Simulation summary

* freestanding ZrO2 membrane with (010) faces and 4 cation layers, derived from the polar oIII polymorph (Pca2_1), polar c axis, bare surfaces: r2SCAN+rVV10 (remark: not checked against measurements) mean cation Bader charge in cation layer 1 (counted from the surface, mean of both faces) 2.58 e, mean cation Bader charge in cation layer 2 (counted from the surface, mean of both faces) 2.67 e
* freestanding Hf0.5Zr0.5O2 membrane with (001) faces and 6 cation layers, derived from the polar oIII polymorph (Pca2_1), clean slab, c as the polar axis, Hf layers alternating with Zr layers, sides named by the initial, as-cut polarization: r2SCAN+rVV10 (remark: not checked against measurements; the film left that phase as it relaxed, and what it became depends on the search) mean cation Bader charge in cation layer 1 (counted from the polarization's positive face) 2.59 e, mean cation Bader charge in cation layer 2 (counted from the polarization's positive face) 2.64 e, mean cation Bader charge in cation layer 3 (counted from the polarization's positive face) 2.66 e, mean cation Bader charge in cation layer 4 (counted from the polarization's positive face) 2.66 e, mean cation Bader charge in cation layer 5 (counted from the polarization's positive face) 2.66 e, mean cation Bader charge in cation layer 6 (counted from the polarization's positive face) 2.60 e
* freestanding HfO2 membrane with (100) faces and 5 cation layers, derived from the polar oIII polymorph (Pca2_1), polar c axis, bare surfaces: r2SCAN+rVV10 (remark: not checked against measurements) mean cation Bader charge in cation layer 1 (counted from the surface, mean of both faces) 2.58 e, mean cation Bader charge in cation layer 2 (counted from the surface, mean of both faces) 2.65 e, mean cation Bader charge in cation layer 3 (counted from the surface, mean of both faces) 2.66 e